DFT results

formula, method, remark, "d_min(Ta–N), adsorbate Ta to surface N [Å]", shortest bond between an Ta atom of the adsorbate and an Ta atom of the surface [Å], "d_min(Cl–Ta), adsorbate Cl to surface Ta [Å]", "d_min(N–Ta), adsorbate N to surface Ta [Å]", maximum Ta–Cl bond distance in the adsorbate [Å], d(Cl–H) in the adsorbate [Å]
Ta(HCl)NCl adsorbate on an ε-TaN(101̄1) slab with N termination, rev-vdW-DF2, "some starts fell apart, so it may be short-lived", 2.00, 2.68, 2.64, 2.08, 2.66, 1.31